DFT results

wurtzite GaN (space group P63mc), Ca on Ga's site next to Zn on Ga's site, charge -1, spin 1/2, about Cs symmetry, nucleus: Ga with 4 N at 1.91 to 1.96 Å, 3.42 Å from the atom with the most spin, mean of 2 alike by hybrid DFT (HSE06) (remark: the isotropic part lacks core polarization) -> isotropic ⁶⁹Ga hyperfine coupling a -6.80 MHz, axial ⁶⁹Ga hyperfine coupling b (A∥ = a + 2b) 0.42 MHz